Calculated properties

Crystal & Symmetry & Theory & Remark & Formation energy referenced to the Pm phases of Sr$_{2}$Sb$_{2}$O$_{4}$BrCl and Sr$_{2}$Bi$_{2}$O$_{4}$BrCl [meV per atom] \\
\hline
monoclinic Sr$_{2}$BiSbO$_{4}$BrCl & Pm & LAK & doubtful: it includes the strain energy of another functional's geometry & -2.112 \\